1. NbRuCu4 (F-43m): HSE bulk modulus 197 GPa
2. MgHg2Be2Te5 (I-4m2): GGA-PBEsol bulk modulus 47 GPa
3. CsSrBi (P4/nmm): DFT-LDA bulk modulus 17 GPa
4. Fe3Co2Ni (P-3m1): MACE-MPA-0 (machine-learned potential) bulk modulus 191 GPa
5. RePd5Pb (P4/mmm): PET-OMat-S (machine-learned potential) bulk modulus 127 GPa
6. In2BiTe (R-3m): DFT-LDA bulk modulus 55 GPa
7. CoCN2 (P63/mmc): r²SCAN bulk modulus 177 GPa
8. CsAgCdTe2 (I-4m2): SevenNet-0 (machine-learned potential) bulk modulus 16 GPa
9. CaB4O7 (Cmcm): SevenNet-0 (machine-learned potential) bulk modulus 178 GPa
10. LaPdPb (P-6m2): PET-OMAD-S (machine-learned potential) bulk modulus 71 GPa
11. USi3 (Pm-3m): r²SCAN bulk modulus 136 GPa
12. Ga2AsBi (I-42d): MACE-MPA-0 (machine-learned potential) bulk modulus 47 GPa
13. Ag2Cu5 (I4/mmm), input structure in space group I4/mmm: GGA-PBEsol bulk modulus 148 GPa
14. TiNi7 (P-6m2), in the unit cell of VNi7: GGA-PBEsol bulk modulus 249 GPa
15. PtAuO2 (P2/m): GGA-PBEsol bulk modulus 85 GPa
16. Hf3V5Zn2 (Amm2): PET-OMat-S (machine-learned potential) bulk modulus 113 GPa
17. KHSe (P21/m), in the unit cell of RbHSe: PBE0 bulk modulus 6 GPa
18. Ca2Sc3Se6 (C2/m): GGA-PBEsol bulk modulus 56 GPa
19. ZrGe3 (Cmcm): PET-MAD-S 1.6 (machine-learned potential) bulk modulus 102 GPa
20. V2PdAg (P4/mmm): r²SCAN bulk modulus 185 GPa
21. CdZn3Se2Te2 (Pmm2): PET-OMat-S+D3(BJ) (machine-learned potential) bulk modulus 52 GPa
22. Sc4RhCu2Sn (R-3m): PET-OMat-S (machine-learned potential) bulk modulus 89 GPa
23. MgIrNiGa (F-43m): PET-OMat-S (machine-learned potential) bulk modulus 151 GPa
24. K2Li4Ac2BiSb3 (Cm): PET-MAD-S 1.6 (machine-learned potential) bulk modulus 22 GPa